We ran r²SCAN+rVV10 on Si_{Te} in rhombohedral Bi2Te3 (on the 6c site with 3 Bi + 2 Te neighbours at a mean 3.36 Å) and found that its shortest Si–Te bond length, q = +4 is 2.64 angstrom, its Si displacement from the ideal lattice site, charge state +4 is 2.21 angstrom, its shortest Si–Te bond length, q = 0 is 2.65 angstrom and its Si displacement from the ideal lattice site, charge state 0 is 0.26 angstrom.